α-In2Se3-type monolayer AlGaSe3 (Se-Al-Se-Ga-Se, bottom to top), AbCaB form (two octahedral metals, centred middle anion), relaxed in-plane lattice, vs. polar form with the bottom metal fourfold; r2SCAN+rVV10 (remark: not checked against measurements); total energy referenced to the polar state 158.85 meV per 5-atom cell
clean AlN(10-10) surface, Pt atom (bonded to 3 C, and to 2 N of the surface) of adsorbed Pt(MeCp)Me3 (with a ligand detached from its metal), θ = 1.08 nm⁻²; r2SCAN+rVV10 (remark: partly dissociated, with a bond stretched by over 18%); minimum Pt–C bond length 2.05 Å; longest Pt–C bond length 2.07 Å; shortest adsorbate–surface Pt–N distance 2.33 Å; length of the longest bond from platinum to surface nitrogen 2.39 Å; height z (z = 0 at the top heavy atom of the adsorbate-free surface) 1.9 Å
amorphous InGaZnO4 with 6.9 OH/nm², band of the antisymmetric deformation of CH3 bonded to Ga (4 modes per cell) at the reacting site before the step O-GaMe2* + H2O → O-GaMe(OH)* + CH4 (earlier: GaMe3 binds at O-H and loses Me as CH4), cell covering 1.2 square nanometres; rev-vdW-DF2 (remark: not checked against measurements; one small patch, and a learned potential made the glass); I_IR per cell (E ⊥ surface) 3.2 km/mol
gaseous SbCl2(NiPr2), name: dichloro(diisopropylamido)antimony; G0W0@ωB97X-D3(BJ)//ωB97X-D3(BJ) (remark: not checked against measurements); BE of occupied level 8 (levels counted from the highest, degeneracies grouped) 12.5 eV; BE of occupied level 9 (levels counted from the highest, degeneracies grouped) 13.0 eV; BE of occupied level 10 (levels counted from the highest, degeneracies grouped) 13.2 eV; BE of occupied level 11 (levels counted from the highest, degeneracies grouped) 13.6 eV; BE of occupied level 12 (levels counted from the highest, degeneracies grouped) 14.3 eV; BE of occupied level 13 (levels counted from the highest, degeneracies grouped) 14.7 eV
H abstraction step Ir(N,N′-dimethylacetamidinate)(CO)2* → Ir(CH3NC(CH3)NCH2)(CO)2* + H* on iridium(111) at a CO precoverage of 5.6 nm⁻², 1.61 nm² cell, Me-amd: N,N'-dimethylacetamidinate; rev-vdW-DF2 (remark: this method missed its lab check on clean surfaces' barriers); E_TS − E_IS, with the adsorbed reactant as initial state 0.88 eV
reaction Mo(C6H6)2* → Mo(cyclo[CCHCHCHCHCH])(C6H6)* + H* on Si-terminated tetragonal MoSi2(112) precovered with 4.8 CH3 per nm², 1.65 nm² of surface per periodic cell; harmonic transition-state theory on rev-vdW-DF2 (remark: this method missed its lab check on clean surfaces' barriers; the barrier may be too high, as the path starts above the reactants' lowest state; the barrier may be too low, as DFT didn't follow the whole path; DFT didn't follow the whole path; may be too fast, as any rise to the separated fragments isn't counted); log10 of the forward rate constant in s⁻¹ at 200 °C -2.1; log10 of the forward rate constant in s⁻¹ at 300 °C 0.4; log10 of the forward rate constant in s⁻¹ at 400 °C 2.1; log10 of the reactive uptake coefficient at 300 °C, excluding site blocking by the layer -12.0
otherwise hydrogen-covered (0001) face of 4H-SiC with bilayer steps, reaction B(CH3)3(g) → B(CH3)2* + CH3* (dissociative adsorption; B(CH3)2 goes to the C atom and CH3 to the Si atom) at an atom of a step's edge and the lower terrace's nearest (bare C and bare Si), cell cross-section 2.62 nm² parallel to the surface; rev-vdW-DF2//r2SCAN+rVV10 (remark: not checked against measurements); energy of adsorption before reaction, with negative values for bound states -0.35 eV; product energy referenced to the separated reactants -2.68 eV
β-Ga2O3, substitutional potassium impurity at the gallium site, charge -1, spin 1/2, on the Ga site with 6 O at a mean 2.00 Å, about C1 symmetry, nucleus: K with 7 O at 2.29 to 2.99 Å, part of the defect, 2.35 Å from the atom with the most spin; DFT-HSE06 (remark: this charge is never the stable one); quadrupole coupling constant C_Q of ³⁹K 7.66 MHz; asymmetry parameter of the electric-field-gradient (EFG) tensor 0.54; ∫(ρ↑ − ρ↓) dV over the atom's Voronoi cell 0.025 electrons; net s-electron spin within the atom's projector augmented-wave sphere 0.001 electrons; PAW-sphere p spin population of the atom 0.017 electrons; atomic d spin population ρ_d (PAW sphere) 0.002 electrons